Q: What does r2SCAN give for orthorhombic CaPb₂Te₃ (space group Immm, no. 71) (uniaxial [010] strain of +1%, laterally clamped)?
A: The average nearest-neighbor distance is 3.234 Å, the distance from calcium to the closest atom in its first coordination shell is 3.212 Å and the distance from Ca to its farthest first-shell neighbor is 3.279 Å.

Q: What does r2SCAN give for trigonal CoPtRu₂Si₅ (space group P3m1, no. 156) (same cell size and shape as CoPtNi₂Si₅)?
A: The average nearest-neighbor distance is 2.278 Å and the average distance from the Ru site to its 8 nearest neighbors is 2.392 Å.

Task: estimate the r2SCAN result for tetragonal Fe₃Co₃Ni (space group I4mm, no. 107) (+2.4% (110) biaxial strain, out-of-plane dimension fixed).
Answer: average nearest-neighbor distance 2.501 Å, distance from iron to the closest atom in its first coordination shell 2.513 Å and distance from Fe to its farthest first-shell neighbor 2.707 Å

Q: What does r2SCAN give for hexagonal CaAuSb (space group P6₃mc, no. 186) (+2.4% (101̄0) biaxial strain, out-of-plane dimension fixed)?
A: The average nearest-neighbor distance is 2.905 Å, the distance from gold to the closest atom in its first coordination shell is 2.731 Å and the distance from Au to its farthest first-shell neighbor is 3.498 Å.

Q: What does HSE06 give for cubic perovskite TlNiF₃ (space group Pm3̄m, no. 221) (+2% (110) biaxial strain, out-of-plane dimension fixed)?
A: The average nearest-neighbor distance is 2.250 Å, the distance from nickel to the closest atom in its first coordination shell is 2.079 Å and the distance from Ni to its farthest first-shell neighbor is 2.100 Å.

Q: What does r2SCAN give for okayamalite (Ca₂B₂SiO₇) (uniaxial [100] strain of +2%, laterally clamped)?
A: The average nearest-neighbor distance is 1.645 Å, the distance from boron to the closest atom in its first coordination shell is 1.383 Å and the distance from B to its farthest first-shell neighbor is 1.611 Å.

Q: What does HSE06 give for tetragonal Li₅PSe (space group P4/mmm, no. 123) (same cell size and shape as Li₅PS)?
A: The average nearest-neighbor distance is 2.498 Å and the average distance from the Se site to its 8 nearest neighbors is 2.477 Å.

Task: estimate the r2SCAN result for Pt2Si (space group P-62m) (+3% shear strain between [1-100] and [11-20]).
Answer: average nearest-neighbor distance 2.404 Å, distance from platinum to the closest atom in its first coordination shell 2.353 Å and distance from Pt to its farthest first-shell neighbor 2.874 Å